First-principles data

W3Pb (Pm-3n); EAM (force field); cell volume per atom 19 Å³ per atom